Simulation summary

crystal  symmetry  case  theory  computed VBM–CBM gap [eV]
Rb2PbZnF6  Fm-3m  -  DD-PBE0  7.49
AgYTe2  R3m  -  HSE06 hybrid DFT  1.32
Si₂GeSn  P3m1, No. 156  (101̄0) in-plane biaxial strain of -3%  HSE06 hybrid DFT  0.00
La₃FeRu₂Co₆  C2/m, No. 12  -  HSE12  0.00
TiSi₄C₅  R3m, No. 160  -  GFN1-xTB (tight binding)  0.62
Ga₄AsBi₃  R3m, No. 160  -  HSE06 hybrid DFT  0.00
GaAl₅Sb₆  P4̄m2, No. 115  -  B1WC  1.64
CsNaGe₂H₆  Pm, No. 6  -  SCAN0  3.87